compound; symmetry; system; theory; remark; result
anatase (TiO2); -; cobalt replacing titanium (Co_Ti), charge -1, spin 2, about Cs symmetry, nucleus: Ti with 6 O at 1.87 to 2.00 Å, 3.78 Å from the atom with the most spin; DD-PBE0 on HSE06 geometries; not checked against measurements; nuclear quadrupole coupling constant CQ of ⁴⁷Ti -10.3 MHz
V_O + H near the interface of m-HfO2(001) on amorphous SiO2; -; 0.6 Å into the amorphous SiO2 from interface 1; HISS; "one site in one model; not checked against measurements"; "energy required to remove the H atom to a free neutral atom at fixed defect charge +1 3.71 eV; energy required to remove the H atom to a free neutral atom at fixed defect charge 0 1.88 eV"
LuCu2; Imma; -; r²SCAN; not checked against measurements; "a-axis Drude plasma energy squared 37.9 eV²; b-axis Drude plasma energy squared 20.4 eV²; c-axis Drude plasma energy squared 17.7 eV²"
amorphous GeSe2; -; one Kr atom, at one cell's bottleneck, centred 2.23 Å from the nearest atom of the undisturbed glass, closest contact Kr to Se 3.14 Å; PBE0-D3(BJ) on r²SCAN+rVV10 geometries; "not checked against measurements; a learned potential made the glass"; permeation barrier (highest point on the lowest-barrier path through the glass, relative to the free gas) 1.07 eV
O vacancy near the interface of a-Al2O3 on ML WSe2; -; 4.1 Å into the amorphous Al2O3 from interface 1, at a site bonded to 4 Al; TASK; "one site in one model; one charge is only metastable; includes a wider rearrangement of the stack; not converged with the cell's size; an unsure charge correction; a lower structure may be missing; the same calculation in HSE06 missed its lab check"; "defect level (+2/+1) above the valence band edge of monolayer WSe2 2.63 eV; defect level (+2/0) above the valence band edge of monolayer WSe2 2.01 eV"
galena (PbS); -; iodine replacing sulfur (I_S); DD-RSH-CAM; "a further charge may be stable; this method missed its lab check"; "maximum stable charge state 1 e; lowest stable defect charge state 0.00 e"
CoSi2; No. 225; vacancy-mediated migration of rhodium, on Co's site, paired with a vacancy of Co, rich limits set by the pure elements or spontaneous vacancies, ignoring other compounds; RPBE on r²SCAN geometries; "the same calculation in r2SCAN missed its lab check; an upper bound; diffusion in real samples may be far faster"; "Co-rich activation energy for diffusion via equilibrium vacancies 4.25 eV; Si-rich activation energy for diffusion via equilibrium vacancies 3.01 eV"
wurtzite GaN; No. 186; interstitial fluorine complexed with lithium replacing gallium (F_i–Li_Ga), net spin 0 μB at charge -1 and 1 μB at charge -2; DD-r²SCAN; "a lower electronic state was found; one vibration describes it poorly; such barriers missed their lab check, and real ones can be far lower"; "classical barrier for electron capture at charge state -1 (configuration-coordinate diagram) 0.45 eV; height of the crossing point above the initial-state minimum in the configuration coordinate diagram, hole capture at q = -2 0.01 eV"
zincblende GaP; No. 216; phosphorus vacancy (V_P), net spin 1 μB at charge -2 and 0 μB at charge -3; HSE; "one charge is never the lowest (negative U); the same atoms are lower as another defect"; "total mass-weighted distortion ΔQ (-2/-3) 4.99 amu^½ Å; largest atom displacement on changing charge state, -2/-3 0.30 Å"
freestanding (211)-oriented antipolar Pbca ZrO2 thin film with a thickness of 5 cation layers; -; indexed on a 10.1 × 5.3 × 5.1 Å cell, at -3% biaxial strain, bare; LDA on r²SCAN+rVV10 geometries; not checked against measurements; "γ_surf (mean of both faces, relative to the equally strained crystal) 1.28 J m⁻²; energy relative to the unstrained bulk monoclinic (P21/c) phase 399.9 meV per cation; energy of the corresponding bulk at the same strain with respect to unstrained monoclinic (P21/c) bulk 57.0 meV per cation; absolute vacuum-level difference between the two surfaces 0.00 eV"
cubic BN; -; boron-on-nitrogen antisite (B_N), charge -1, spin 1/2, about C3v symmetry; DD-PBE0 on HSE06 geometries; -; "integrated spin density summed over all B sites 0.79 electrons; integrated spin density summed over all N sites 0.21 electrons"
gaseous AlCl2(NiPr2); -; name: dichloro(diisopropylamido)aluminium; G0W0@ωB97X-D3(BJ)//ωB97X-D3(BJ); not checked against measurements; "negative of the energy of occupied level 2 relative to vacuum, counted from the highest, degenerate levels grouped 11.2 eV; negative of the energy of occupied level 3 relative to vacuum, counted from the highest, degenerate levels grouped 11.8 eV; negative of the energy of occupied level 4 relative to vacuum, counted from the highest, degenerate levels grouped 12.0 eV; negative of the energy of occupied level 5 relative to vacuum, counted from the highest, degenerate levels grouped 12.3 eV; negative of the energy of occupied level 6 relative to vacuum, counted from the highest, degenerate levels grouped 12.4 eV; negative of the energy of occupied level 7 relative to vacuum, counted from the highest, degenerate levels grouped 12.5 eV"
P-for-Si substitution at a Si dangling bond whose Si is back-bonded to two C and one N, near the nitrided SiO2/4H-SiC(11-20) interface; -; 0.7 Å into the 4H-SiC from interface 1; r²SCAN; "one site in one model; the same calculation in HSE06 missed its lab check"; Fermi level above the 4H-SiC VBM at which charge states +1 and 0 have equal formation energy 0.24 eV
a-In–Ga–Zn–O with cation ratio In:Ga:Zn = 5:1:6; -; O atom (bonded to 1 In and 3 Zn at 1.97 to 2.10 Å), defect-free, quenched sample 5; LAK on r²SCAN geometries; "such values missed their lab check; a learned potential made the glass"; ¹⁷O C_Q -2.69 MHz
(101) surface of α-cristobalite SiO2 with a single-silanol density of 4.9 nm⁻²; -; "N atom (in C6H16HfN2O; bonded to 2 C and Hf; N-C 1.45 Å, N-Hf 2.05 Å) of the adsorbed product of the step O-Hf(NEtMe)3* + O → O-HfO(NEtMe)2* + NEtMe (earlier: Hf(NEtMe)4 binds at O-H and loses NEtMe as HNEtMe), coverage 0.61 per nm²"; HSE06 ΔSCF on r²SCAN+rVV10 geometries; "its lab check passed, but had no case like this; the product may have lower forms"; BE(N 1s) relative to E_vac of the surface prior to adsorption (single-line experimental calibration) 403.50 eV
V_O defect in the interface region of a-Al2O3 on a-SiO2; -; 6.1 Å into the amorphous SiO2 from interface 1, total charge 0, reaction: among the atoms of Si-Si + a free H atom, a step that forms Si-H; r²SCAN; "one path at one site in one model; a more direct path may be much lower; may include a change elsewhere in the stack; the start is hardly a minimum; not checked against measurements"; barrier for the forward reaction 0.01 eV
GaF3 (01-12) with one GaF3 unit added; -; reaction Ga* + 3 F* + 3 SiBr4(g) → GaBr3(g) + 3 SiFBr3(g) at the added Ga atom (originally bonded to 6 F), 2.01 nm² cell; RPBE//r²SCAN+rVV10; r2SCAN+rVV10 missed its lab check on which materials etch; overall reaction energy per atom removed -1.94 eV
cubic Y2O3; -; hafnium replacing yttrium complexed with aluminum replacing yttrium (Hf_Y–Al_Y), charge +1, on the Y site with 6 O at 2.25 to 2.33 Å and the Y site with 6 O at 2.28 Å, atom: O with 1 Hf at 2.05 Å and 2 Y at 2.21 to 2.26 Å, 2.0 Å from the defect; PBEsol ΔSCF on r²SCAN geometries; such values missed their lab check; O 1s binding energy shift with respect to the pristine bulk 0.06 eV
Gd-doped polar orthorhombic Hf0.75Zr0.25O2 (Pca2₁) with Gd on 6.25% of cation sites and charge-compensating vacancies on 1.56% of O sites; -; stress-free, one quasi-random Hf23Zr7Gd2O63 cell; r²SCAN+rVV10; not checked against measurements; "a lattice parameter 5.260 Å; b lattice parameter 5.046 Å; unit-cell dimension along the c axis 5.085 Å"
amorphous In-Ga oxide (In:Ga = 1:1); -; "O atom (bonded to 2 In and 1 Ga; 3.34 Å from the defect) (the higher in coupling of 2 such) at an O vacancy with one H 3.4 Å away (charge -1; as H on metal; the missing O was bonded to 3 In and 1 Ga; the metals nearest to the vacant site are In at 1.5 Å, In at 2.0 Å, Ga at 2.2 Å, In at 3.3 Å and Ga at 3.6 Å)"; r²SCAN; "such values missed their lab check; a learned potential made the glass; metals trap two of the electrons, and in HSE06 such forms are almost never as stable as charge +1"; "¹⁷O C_Q 5.32 MHz; electric field gradient asymmetry parameter 0.23"
3C-SiC; No. 216; carbon vacancy complexed with aluminum replacing silicon (V_C–Al_Si), in its lowest form at each charge; DD-r²SCAN; not checked against measurements; "relaxation volume of the defect with charge +1, electron chemical potential at the VBM 1.7 Å^3; relaxation volume (charge state +1, electron reservoir at the CBM) 1.4 Å^3; strain derivative of the defect formation energy, dE_f/dε, for biaxial tension in the (001) plane, q = +1, EF at the VBM -33 meV/%; lowest slope of formation energy vs. tensile strain among defect orientations, uniaxial stress along [110], charge +1, Fermi level at the valence band maximum -26 meV/%; strain coefficient of the formation energy (tension positive) for uniaxial loading along [110] with free lateral relaxation, most positive over orientations, charge +1, Fermi level at EV -9 meV/%"
unfunctionalized NiAl(110); -; ordered monolayer of the sulfonic acid C18H38O3S (R-SO3H → RSO3* + ½ H2, R = octadecyl), 3.46 molecules per nm², 2 per cell; r²SCAN+rVV10 on rev-vdW-DF2 geometries; "this kind of calculation missed its lab check; such changes were mostly too negative"; ΔΦ -0.73 eV
a-In–Ga–Zn–O with cation ratio In:Ga:Zn = 3:2:1; -; "In atom (with a share of the trapped electrons; neighbours O at 2.08, 2.13 and 2.18 Å; nearest metal In at 2.92 Å; 1.67 Å from the defect) at an O vacancy (charge 0; the missing O was bonded to 4 In; nearest metals In at 1.7 Å, In at 2.1 Å, In at 2.1 Å, In at 2.3 Å and Ga at 3.3 Å)"; LAK on r²SCAN geometries; "such values missed their lab check, which had only other elements; a learned potential made the glass"; "C_Q(¹¹⁵In) -227 MHz; electric field gradient asymmetry parameter 0.54"
rutile TiO2 with 1 P for Ti and 1 N for O in 16 formula units; -; lowest arrangement found, stress-free, space group Cm; r²SCAN+rVV10; "not checked against measurements; the rutile cell is partly reconstructed; the rutile cell can't hold a distortion that may lower it"; "avg. bond distance for Ti 1.941 Å; minimum bond length around Ti 1.786 Å; CN_eff(Ti) 5.5; maximum deviation of titanium from its ideal crystallographic position 0.27 Å; avg. bond distance for P 1.571 Å; minimum bond length around P 1.556 Å"
amorphous Ga-Zn-O with Ga:Zn = 2:1; -; "O atom (neighbours Ga at 1.87 Å (which has 3 O), Ga at 1.88 Å (5 O), Ga at 1.98 Å (5 O); 3.06 Å from the defect) at an O vacancy (charge 0; the missing O was bonded to 3 Ga; nearest metals Ga at 1.4 Å, Ga at 1.6 Å, Ga at 2.0 Å, Zn at 3.4 Å and Ga at 3.5 Å)"; r²SCAN ΔSCF; "not checked against measurements; a learned potential made the glass"; O 1s core-level binding energy shift relative to the O average in the defect-free film -0.52 eV
amorphous In-Ga-Zn oxide (In:Ga:Zn = 2:3:1); -; "O atom (of a hydroxyl; neighbours Ga at 1.97 Å (which has 5 O), Ga at 1.97 Å (5 O); H at 0.974 Å; 0.97 Å from the defect) at interstitial H (charge +1; as a hydroxyl; nearest metals Ga at 2.4 Å, Ga at 2.5 Å, Ga at 2.9 Å, Ga at 2.9 Å and In at 3.4 Å), 1 eV broadening, energy scale calibrated to ZnO's measured peak"; r²SCAN with a full core hole; "not checked against measurements; a learned potential made the glass"; "oxygen K-edge photoabsorption cross section at peak 1 of 3 1.65 Mb; O K-edge absorption cross section at the 2nd of 3 peaks 0.73 Mb; peak absorption cross section σ_peak at the oxygen K edge (3rd peak out of 3) 0.78 Mb"
RhF6(ads) → RhF5(ads) + F(ads) on Rh(111) at a B precoverage of 23.8 nm⁻²; -; 1.01 nm² cell; rev-vdW-DF2; "this method missed its lab check on clean surfaces' barriers; the layer has a lower arrangement that the search missed; the surface itself rearranges; counts from the reactant's rearranged layer"; apparent activation energy relative to the gas-phase reactant -7.23 eV
amorphous Ga-Zn-O with Ga:Zn = 1:2; -; "Zn atom (bonded to 5 O; to 4 O without the defect; 3.40 Å from the defect) at interstitial H (charge -1; as a hydroxyl; nearest metals Ga at 2.4 Å, Ga at 2.5 Å, Zn at 2.8 Å, Ga at 2.8 Å and Zn at 3.3 Å)"; r²SCAN; "not checked against measurements; a learned potential made the glass; it may ionize in a larger cell; metals trap two of the electrons, and in HSE06 such forms are almost never as stable as charge +1; includes a lasting rearrangement of the glass; without the cell's charged background, about 0.2 eV higher per unit of positive charge; with the core hole its sign may differ"; "initial-state contribution to the Zn 1s binding energy shift from the average over Zn atoms in the defect-free film -0.20 eV; initial-state ΔBE(Zn 1s) vs. the same atom without the defect 0.58 eV"
clean amorphous HfO2 surface; -; "C atom (in C2H5O; bonded to 2 H, O and C) of reacted EtOH (split into C2H5O (on Hf) and H (on O)), coverage 0.84 per nm²"; HSE06 ΔSCF on r²SCAN+rVV10 geometries; "not checked against measurements; one small patch, and a learned potential made the glass; other products may be lower"; ΔEB(C 1s) relative to gas-phase ethanol (C bonded to 2 H, O and C) -0.71 eV
protonolysis reaction MoO2(NH2)Br(g) + NH3(g) → MoO2(NH2)2(g) + HBr(g); -; -; transition-state theory with Eckart tunneling on r²SCAN-D4//ωB97X-D3(BJ); the same calculation in ωB97M-V missed its lab check on rates; "log10(k∞/cm³ molecule⁻¹ s⁻¹) at 100 °C -20.1; log10(k∞/cm³ molecule⁻¹ s⁻¹) at 200 °C -18.7; log10(k∞/cm³ molecule⁻¹ s⁻¹) at 300 °C -17.7; log10(k∞/cm³ molecule⁻¹ s⁻¹) at 400 °C -17.0"
beta-Ga2O3; C2/m; Al on Ga's site next to Si on Ga's site, charge +1, at a 6-fold site of Ga and a 4-fold site of Ga, Cs symmetry, atom: the defect's Si, with 4 O as neighbours; r²SCAN; -; "Einstein wavenumber ν̃_E in the stiffest direction with the remaining atoms held fixed 649 cm-1; single-atom vibrational frequency along the axis of intermediate stiffness with all other atoms frozen 638 cm-1; lowest principal Einstein frequency of the atom with the rest of the lattice held fixed 602 cm-1"
layered hexagonal (held flat) AlN with Ca on 16.7% of the cation sites and Si on 16.7% of the cation sites; -; clamped to the wurtzite phase's (0001) plane at -1% biaxial strain, one quasi-random Al32Ca8Si8N48 cell; r²SCAN+rVV10; not checked against measurements; "a lattice parameter 3.149 Å; unit-cell dimension along the c axis 5.009 Å"